crystal	space group	functional	remark	V/N [Å³/atom]
Cu3Ag	Pmm2	HISS	-	13.6
Co5PbGe	P4/mmm	HSEsol	doubtful	14.2